Q: What does r2SCAN+rVV10 give for stannous oxide in No. 31 ((010)-plane biaxial strain: -1%)?
A: The longest distance from Sn to its first shell of neighbours is 2.124 Å and the strain normal to the (010) plane is 0.239 %.